bimolecular oxidative-addition reaction between Mo(CO)5(g) and HBr(g) producing MoHBr(CO)5(g) / PW6B95-D3(BJ)//ωB97X-D3(BJ) (remark: the same calculation in ωB97M-V missed its lab check on activation energies; part of the path wasn't followed, so the barrier may be higher) / relative enthalpy ΔH of the singlet TS in step 2 of 2 at 298 K (separated reactants as zero): -34.3 kJ/mol
ReF6 + Al(CH3)2Cl → ReClF5 + Al(CH3)2F (gas-phase ligand exchange) / r2SCAN-D4//ωB97X-D3(BJ) (remark: not checked against measurements; strong spin-orbit coupling is left out) / doublet-path TS enthalpy at 298 K, elementary step 1 of 2, from separated reactants: -9.9 kJ/mol
gas-phase protolysis Sc(Me-amd)Cp2 + HCl → ScCp2Cl + HMe-amd, HMe-amd: N,N'-dimethylacetamidine, Me-amd: N,N'-dimethylacetamidinate / PBE0-D3(BJ)//ωB97X-D3(BJ) (remark: the same calculation in ωB97M-V missed its lab check on activation energies) / relative enthalpy ΔH of the singlet TS in step 2 of 2 at 298 K (separated reactants as zero): -18.4 kJ/mol
the gas-phase reaction Ti(N(CH3)2)4 + SiH3NHSiH3 → Ti(N(SiH3)2)(N(CH3)2)3 + HN(CH3)2, second reactant: a molecular model of an imide bridge; surface modeled: silicon nitride / ωB97M-V//ωB97X-D3(BJ) (remark: not checked against measurements; one step's saddle wasn't found in DFT) / relative enthalpy ΔH of the singlet TS in step 2 of 2 at 298 K (separated reactants as zero): 31.5 kJ/mol
gas-phase protolysis Pt(MeCp)(CH3)2Cl + HCl → Pt(MeCp)(CH3)Cl2 + CH4 / ωB97M-V//ωB97X-D3(BJ) (remark: this method missed its lab check on activation energies) / relative enthalpy ΔH of the singlet TS in step 1 of 2 at 298 K (separated reactants as zero): 123.3 kJ/mol